Computed values

PBEsol gives trigonal Sr$_{2}$CoZnO$_{2}$Se$_{2}$ in P3m1 a volume of 20 Å³/atom.
r2SCAN gives tetragonal Ni$_{2}$PdCuIn$_{8}$ intermetallic in P422 a bulk modulus of 85 GPa.
SevenNet-l3i5 (machine-learned potential) gives tetragonal MnCu$_{14}$Ge (manganese copper germanide) in P4/mmm an elastic constant C44 of 48.91 GPa, a Poisson's ratio (Hill average) of 0.398, a longitudinal speed of sound in a polycrystal of 4.660 km/s, a transverse speed of sound in a polycrystal of 1.920 km/s and an elastic Debye temperature of 280.2 K.
HSE06 predicts that monoclinic Cs$_{2}$BaPb$_{2}$Te$_{4}$ (cesium barium lead telluride) in C2/m (under +1.2% shear between [001] and [010]) has a mean distance to the nearest neighbour of 3.238 Å, a shortest distance from Ba to its first shell of neighbours of 3.472 Å and a longest distance from Ba to its first shell of neighbours of 3.509 Å.
TASK predicts that trigonal CaBePH in P3m1 has a calculated band gap of 2.0 eV.
LAK predicts that monoclinic In$_{3}$Ga$_{4}$P$_{6}$As in Cm (remark: doubtful: it includes the strain energy of another functional's geometry) has an energy of formation of -0.5 eV/atom.
MACE-MPA-0+D3(BJ) (machine-learned potential) gives monoclinic C$_{6}$H$_{8}$N$_{2}$O$_{2}$ in P2$_{1}$/c (at 8 gigapascals) (remark: without LO-TO splitting) a top optical phonon of 3133 cm-1.
PET-OMat-S (machine-learned potential) predicts that orthorhombic Sc$_{2}$MnRh$_{3}$ intermetallic in Cmmm has a volume of 16 Å³/atom.